Task: estimate the r²SCAN+rVV10 result for kappa-phase Hf$_{9}$Mo$_{4}$Co.
Answer: net spin moment 0.00 Bohr magnetons per atom

Q: What does r²SCAN+U give for spinel zinc ferrite?
A: The net spin moment is 0.00 Bohr magnetons per atom.

Task: estimate the r2SCAN result for a neutral N vacancy in Hf$_{5}$ZrN$_{3}$ [C2/m, No. 12].
Answer: change in net spin moment caused by a single vacancy 0.00 μB

Task: estimate the r2SCAN result for La3Ni [Pnma].
Answer: bulk modulus B$_{0}$ 24 GPa